ordered Sn0.5Si0.5Pb (R3m, No. 160) | rev-vdW-DF2 | density of states within about 0.4 eV of the Fermi level: 0.201 states/eV per atom
La3Y3Zn3AlSn2 (Imm2) | DFT-PBEsol | density of states within about 0.4 eV of the Fermi level: 0.654 states/eV per atom
Ti6Nb3NiPd2 (Cmmm), +3.38% shear strain between [100] and [001] | DFT-PBEsol | density of states within about 0.4 eV of the Fermi level: 1.016 states/eV per atom | energy relative to the unstrained cell: 3.526 meV/atom | shear stress: 2.178 GPa
Ta3AlC2 MAX phase, under uniaxial strain of +1% in the [1-100] direction | N12 | density of states within about 0.4 eV of the Fermi level: 0.211 states/eV per atom
BaSrAu2Sn (C2, No. 5) | hybrid DFT (HSE06) | density of states within about 0.4 eV of the Fermi level: 0.265 states/eV per atom | highest zone-centre vibration of the computed cell: 118.2 cm⁻¹ | energy of mixing from Ba2Au2Sn and Sr2Au2Sn in the Immm structure: 9.631 meV/atom
Sr2Bi3 (C2/m, No. 12) | DFT (r2SCAN) | density of states within about 0.4 eV of the Fermi level: 0.393 states/eV per atom | highest zone-centre vibration of the computed cell: 124.6 cm⁻¹
Ce2FeCo3P4 (C222, No. 21) | optB86b-vdW | density of states within about 0.4 eV of the Fermi level: 1.401 states/eV per atom | spin polarisation near the Fermi level: 2.69 % | largest spin moment on one atom: 0.635 μB
Sc4MgZn3Sn4 (Imm2) | hybrid DFT (HSE06) | density of states within about 0.4 eV of the Fermi level: 0.355 states/eV per atom
In4Ga2N5As (P3m1) | DFT-PBEsol | density of states within about 0.4 eV of the Fermi level: 0.147 states/eV per atom | shear modulus (Hill average): 36.10 GPa | Young's modulus (Hill average): 98.25 GPa | elastic constant C11: 180.0 GPa | elastic constant C12: 84.50 GPa | elastic constant C13: 78.22 GPa
Y3HfAl8 (P3m1, No. 156) | BEEF-vdW | density of states within about 0.4 eV of the Fermi level: 0.509 states/eV per atom
Ti5VAl2C4 (P-3m1, No. 164) | DFT-PBEsol | density of states within about 0.4 eV of the Fermi level: 0.336 states/eV per atom | shear modulus (Hill average): 137.4 GPa | Young's modulus (Hill average): 325.7 GPa | elastic constant C11: 374.9 GPa | elastic constant C12: 78.28 GPa | elastic constant C13: 84.48 GPa
K2GaBC2 (C2/m) | DFT-PBEsol | density of states within about 0.4 eV of the Fermi level: 0.180 states/eV per atom | highest zone-centre vibration of the computed cell: 958.0 cm⁻¹ | energy of mixing from KBC and KGaC in the P63/mmc structure: 104.6 meV/atom
Ta2W2Ti (P-1) | DFT (LDA) | density of states within about 0.4 eV of the Fermi level: 1.063 states/eV per atom
CoTe2 (Pa-3, No. 205) | vdW-DF-cx | density of states within about 0.4 eV of the Fermi level: 0.713 states/eV per atom
SrCaLa2Pt8 (C2/m, No. 12) | SG4 | density of states within about 0.4 eV of the Fermi level: 0.649 states/eV per atom | energy of mixing from CaLaPt4 and SrLaPt4 in the Immm structure: 2.796 meV/atom
Cs2HgBr (Cmcm, No. 63) | DFT (r2SCAN) | density of states within about 0.4 eV of the Fermi level: 0.434 states/eV per atom
PbP (C2/m, No. 12) | LAK | density of states within about 0.4 eV of the Fermi level: 0.370 states/eV per atom
ordered Ti5Al0.5Ga0.5 (C2/m, No. 12) | LDA (VWN) | density of states within about 0.4 eV of the Fermi level: 1.322 states/eV per atom
VPt3 (Fmmm, No. 69) | AM05 | density of states within about 0.4 eV of the Fermi level: 0.982 states/eV per atom | spin polarisation near the Fermi level: 17.39 % | largest spin moment on one atom: 0.532 μB [experiment: VPt3 (phase not stated): ordered moment = 1 μB (for V, 1.7 K, atomically ordered)]
FeNi5Zn2C2 (I4/mmm, No. 139) | hybrid DFT (HSE06) | density of states within about 0.4 eV of the Fermi level: 0.296 states/eV per atom
anti-CdI2-type Ta2C | DFT (r2SCAN) | density of states within about 0.4 eV of the Fermi level: 0.245 states/eV per atom | highest zone-centre vibration of the computed cell: 683.2 cm⁻¹
ReAl5 (Amm2, No. 38) | DFT-PBEsol | density of states within about 0.4 eV of the Fermi level: 0.219 states/eV per atom | highest zone-centre vibration of the computed cell: 432.0 cm⁻¹
InPdCu2Sn8 (I4/mmm) | DFT (r2SCAN) | density of states within about 0.4 eV of the Fermi level: 0.442 states/eV per atom
Ba2Cd2Au4ZnAg (C222, No. 21) | LDA (VWN) | density of states within about 0.4 eV of the Fermi level: 0.411 states/eV per atom
AlBiSe2 (C2/c, No. 15) | DFT (r2SCAN) | density of states within about 0.4 eV of the Fermi level: 0.117 states/eV per atom | highest zone-centre vibration of the computed cell: 363.0 cm⁻¹
Nb6Pt3CuNi2 (C2/m, No. 12), pressure: 5 GPa | rev-vdW-DF2 | density of states within about 0.4 eV of the Fermi level: 0.672 states/eV per atom
La2PtAg3 (Pmm2, No. 25) | hybrid DFT (HSE06) | density of states within about 0.4 eV of the Fermi level: 0.564 states/eV per atom
Ni3Ga (Pm-3m, No. 221) | PBEsol+SOC | density of states within about 0.4 eV of the Fermi level: 1.047 states/eV per atom | largest spin moment on one atom: 0.254 μB | largest orbital moment on one atom, in size: 0.016 μB
La2YFe2RuSi6 (C2/m) | SG4 | density of states within about 0.4 eV of the Fermi level: 0.688 states/eV per atom | energy of mixing from La2YFe3Si6 and La2YRu3Si6 in the C2/m structure: 0.842 meV/atom
NiRhAl3 (Cmcm, No. 63) | DFT (LDA) | density of states within about 0.4 eV of the Fermi level: 0.371 states/eV per atom
Sc3Zr2TiCo6 (Cmmm, No. 65) | DFT (r2SCAN) (remark: doubtful) | density of states within about 0.4 eV of the Fermi level: 0.413 states/eV per atom | spin polarisation near the Fermi level: 49.12 % | highest zone-centre vibration of the computed cell: 286.9 cm⁻¹ | largest spin moment on one atom: 1.280 μB | energy of mixing from ScTiCo2 and ScZrCo2 in the P4/mmm structure: 10.56 meV/atom
MgPd2Al (P4/mmm, No. 123) | TM | density of states within about 0.4 eV of the Fermi level: 0.371 states/eV per atom